DFT results

* LiGeBiSe3 (#156): GAM elastic constant C11 60.07 GPa, elastic constant C12 24.58 GPa, elastic constant C13 10.88 GPa, elastic constant C33 24.16 GPa, elastic constant C44 -5.12 GPa
* NiAgAu2In2 (#156): PET-OMat-S (machine-learned potential) elastic constant C11 101.8 GPa, elastic constant C12 111.3 GPa, elastic constant C13 59.51 GPa, elastic constant C33 84.73 GPa, elastic constant C44 5.29 GPa
* NiHgC6N6 (Fm-3m), on the lattice of NiZnC6N6: MACE-MPA-0 (machine-learned potential) elastic constant C11 111.8 GPa, elastic constant C12 62.55 GPa, elastic constant C44 -5.50 GPa
* LaPt2Ga2 (#129): PET-OMat-S (machine-learned potential) (remark: doubtful: the cell is unstable against strain in DFT) elastic constant C11 138.7 GPa, elastic constant C12 76.04 GPa, elastic constant C13 110.3 GPa, elastic constant C33 142.7 GPa, elastic constant C44 33.21 GPa
* CoAgAl6 (#148): PET-OMat-S (machine-learned potential) (remark: doubtful: the cell is unstable against strain in DFT) elastic constant C11 88.60 GPa, elastic constant C12 75.62 GPa, elastic constant C13 55.17 GPa, elastic constant C33 87.08 GPa, elastic constant C44 8.60 GPa
* Pt2Co3In3 (#189): PET-OMat-S (machine-learned potential) elastic constant C11 120.2 GPa, elastic constant C12 163.4 GPa, elastic constant C13 89.60 GPa, elastic constant C33 148.5 GPa, elastic constant C44 36.08 GPa
* Au2Pb (#225): r2SCAN (remark: doubtful: the cell is unstable against strain in DFT) elastic constant C11 43.15 GPa, elastic constant C12 67.19 GPa, elastic constant C44 -27.50 GPa
* AgIrS2 (#164): MACE-MPA-0+D3(BJ) (machine-learned potential) elastic constant C11 177.2 GPa, elastic constant C12 88.37 GPa, elastic constant C13 77.33 GPa, elastic constant C33 108.7 GPa, elastic constant C44 -15.15 GPa
* CoSn8 (#189): PET-OMat-S (machine-learned potential) elastic constant C11 36.07 GPa, elastic constant C12 39.97 GPa, elastic constant C13 36.85 GPa, elastic constant C33 64.81 GPa, elastic constant C44 14.86 GPa
* Ta6CuP2 (#189): PBEsol (remark: doubtful: the cell is unstable against strain in DFT) elastic constant C11 259.3 GPa, elastic constant C12 279.0 GPa, elastic constant C13 168.5 GPa, elastic constant C33 317.6 GPa, elastic constant C44 104.5 GPa
* Cu4N (Pm-3m), on the lattice of Co4N: PBEsol (remark: doubtful: two programs disagree under PBEsol) elastic constant C11 478.3 GPa
* La3Ni2 (#139): SevenNet-l3i5 (machine-learned potential) elastic constant C11 87.12 GPa, elastic constant C12 33.01 GPa, elastic constant C13 34.95 GPa, elastic constant C33 70.43 GPa, elastic constant C44 -7.24 GPa